First-principles data

CAM-B3LYP predicts that In2AlPAs2 (Pm, no. 6) has a computed lowest direct band-gap energy E_dir of 3.661 eV and a median of the optical transition energies of 7.256 eV.
vdW-DF2 predicts that C20H14N4 (P-1) (at 3 GPa) has a computed lowest direct band-gap energy E_dir of 1.936 eV.
r²SCAN+D3(BJ) gives BiAs7S12 (Pm, no. 6) (-1.6% biaxial strain in the (010) plane) a computed bandgap energy of 1.08 eV.
DFT (PBEsol) gives MnRu (Imma, no. 74) (on the lattice of VRu) a magnetization M of 1.34 Bohr magnetons per atom.
EAM (force field) predicts that CoPt2Ni9 (P4/mmm, no. 123) (+0.8% uniaxial strain along [100]) has a ΔE vs. the undeformed cell of 0.267 meV per atom and a uniaxial stress (tension positive) of 0.961 GPa.
TPSS gives Hf3VO8 (P-4m2, no. 115) (remark: doubtful: it includes the strain energy of another functional's geometry) a formation energy per atom of -3.18 eV atom⁻¹.
r2SCAN meta-GGA predicts that La4AsPTe2 (Pmm2, no. 25) has a length of lattice vector a of 4.395 Å, a lattice parameter b of 6.320 Å, a unit-cell parameter c of 9.076 Å, a mass density of 6.038 g/cm3, an average nearest-neighbour interatomic distance of 3.037 Å and a minimum first-shell coordination distance d_min of As of 3.001 Å.
r2SCAN meta-GGA predicts that ZrNiSi (Pnma, no. 62) has a computed bandgap energy of 0.00 eV.
MACE-MPA-0 (machine-learned potential) predicts that Mn2Fe3Ni2 (I4mm, no. 107) (-2% biaxial strain in the (110) plane) has a cell volume per atom of 11.0 Å3/atom.
rVV10 predicts that SbSe2 (C2/m, no. 12) (-2% biaxial strain in the (001) plane) (remark: doubtful) has an effective mass of electrons of 0.23 m_e.
HSE06 hybrid DFT predicts that ZnBi2 (P-3m1, no. 164) (remark: doubtful) has a DOS near E_F (about ±0.2 eV) of 0.288 states/eV per atom.
HISS predicts that CaCu2O3 (Pmmn, no. 59) (+1.5% uniaxial strain along [100]) has a DOS near E_F (about ±0.4 eV) of 0.192 states/eV per atom, a ΔE vs. the undeformed cell of 1.390 meV per atom and a uniaxial stress (tension positive) of 2.544 GPa.